Crystal  Symmetry  System  Theory  Isotropic ¹³C hyperfine coupling constant [MHz]  ¹³C anisotropic hyperfine parameter b (A∥ = a + 2b) [MHz]  Atomic spin population (Voronoi partitioning) [electrons]  Ns↑ − Ns↓ in the atom's PAW sphere [electrons]  Site-projected net spin of p character (PAW sphere) [electrons]
4H-SiC  P63mc  As on Si's site next to a vacancy of Si, 4H polytype, charge -1, spin 1, on the quasi-cubic site of Si and the quasi-cubic site of Si, about C1 symmetry, nucleus: C with 3 Si at 1.83 to 1.84 Å, with the most spin  HSE  60.8  29.2  0.678  0.028  0.334